| Crystal | Space group | System | Theory | Substitution energy [eV] |
|---|---|---|---|---|
| TiAu₉ | C2/m | substitutional In on the Au site (site 2 of 5), substitution level 1/27 | MACE-MPA-0 (machine-learned potential) | -0.37 |